At the r2SCAN+rVV10 level, an O atom (in a molecule with no bond to the surface; bonded to H and C; accepting an H bond from O, donating an H bond to O) of intact adsorbed acetylacetone (enol) on α-cristobalite SiO2 (101) with silanol number αOH = 4.9 nm⁻² (single silanols) (coverage 0.61 × 10¹⁴ cm⁻²) shows a length of the O–H bond of 1.03 Å, a length of the O–C bond of 1.33 Å, a H-to-acceptor distance in the hydrogen bond received from oxygen of 1.80 Å, a r(H···O) as hydrogen-bond donor of 1.49 Å and a height h above the top non-H atom of the adsorbate-free slab of 1.7 Å.
At the r2SCAN+rVV10 level, an O atom (in a molecule with no bond to the surface; bonded to H and C; accepting an H bond from O, donating an H bond to O) of intact adsorbed acetylacetone (enol) on hydroxylated α-Al2O3(0001) (15.3 bridging OH/nm²) (coverage 0.73 × 10¹⁴ cm⁻²) shows a length of the O–H bond of 1.03 Å, a length of the O–C bond of 1.32 Å, a H-to-acceptor distance in the hydrogen bond received from oxygen of 2.01 Å, a r(H···O) as hydrogen-bond donor of 1.50 Å and a height h above the top non-H atom of the adsorbate-free slab of 2.8 Å.
At the r2SCAN+rVV10 level, a surface O atom (bonded to H and Hf, and to Hf of the adsorbate; level with the adsorbate-free surface's top heavy atom; one of 2 alike) beside intact adsorbed HfCl4 on amorphous HfO2 surface with OH at an areal density of 6.7 nm⁻² (coverage 0.84 × 10¹⁴ cm⁻²) (remark: one small patch, and a learned potential made the glass) shows a length of the O–H bond of 0.96 Å, a length of the O–Hf bond of 2.15 Å and an O–Hf bond length to the adsorbate of 2.15 Å.